DFT results

We ran LDA on La$_{2}$In$_{3}$AgS$_{8}$ in #44 (remark: doubtful: it includes the strain energy of another functional's geometry) and found that its E$_{mix}$ (ref. La$_{5}$AgS$_{8}$ and In$_{5}$AgS$_{8}$, both F$\bar{4}$3m) is 65.57 meV/atom.